First-principles data

| Crystal | Symmetry | Method | Calculated band gap [eV] |
|---|---|---|---|
| CaHgCl2 | R-3m, #166 | hybrid DFT (HSE06) | 3.5 |